First-principles data

bare Mo(110), reaction WF6 → WF5* + F*, 1.12 nm² cell
functional: r2SCAN+rVV10
Bader charge of the reacting Mo atom at the transition state: 0.30 e
Bader charge of the reacting W atom at the transition state: 2.21 e
Bader charge of the reacting F atom at the transition state: -0.73 e

clean W(110), reaction MoCl5 → MoCl4* + Cl* at a full inhibitor layer of 1,3-dimethylimidazol-2-ylidene (bound by IMe → C5H7N2* + ½ H2; 3.4 per nm²), 1.48 nm² of surface per supercell
functional: r2SCAN+rVV10
remark: an unconfirmed saddle; the inhibitors move aside, over an unknown barrier
Bader charge of the reacting Mo atom at the transition state: 0.96 e
Bader charge of the reacting Cl atom at the transition state: -0.67 e